Ti4MnBi2 (space group I4/mcm) by r²SCAN → density ρ 7.87 g/cm³, decomposition energy (negative if stable) -75 meV per atom, cohesive energy per atom 4.09 eV atom⁻¹, Fermi-level density of states 0.38 per eV per atom
HfZr3 (space group P6_3/mmc) by r²SCAN → density ρ 8.10 g/cm³, decomposition energy (negative if stable) 34 meV per atom, Fermi-level density of states 0.70 per eV per atom
Fe5Ir3 (space group Cmmm) by r²SCAN → density ρ 13.46 g/cm³, decomposition energy (negative if stable) 11 meV per atom, cohesive energy per atom 5.76 eV atom⁻¹, Fermi-level density of states 0.30 per eV per atom
Ce2Cu2Hg (space group Cmmm) by r²SCAN → density ρ 8.81 g/cm³, decomposition energy (negative if stable) 3 meV per atom, cohesive energy per atom 3.52 eV atom⁻¹, Fermi-level density of states 0.93 per eV per atom
Li3WO4 (space group P2/c) by r²SCAN → density ρ 6.28 g/cm³, decomposition energy (negative if stable) 92 meV per atom, cohesive energy per atom 5.26 eV atom⁻¹
melilite-type Ba2CuGe2O7 by r2SCAN+U → density ρ 5.03 g/cm³, decomposition energy (negative if stable) 19 meV per atom
perovskite ScCrO3 by r2SCAN+U → density ρ 4.83 g/cm³, decomposition energy (negative if stable) 23 meV per atom
NiSbAs (space group P2_13) by r²SCAN → density ρ 7.81 g/cm³, decomposition energy (negative if stable) 37 meV per atom, cohesive energy per atom 3.55 eV atom⁻¹, Fermi-level density of states 0.27 per eV per atom